Calculated properties

## SrCO3 (P63/mmc), (10-12) surface
DFT-r2SCAN results
specific surface energy: 0.5 J/m2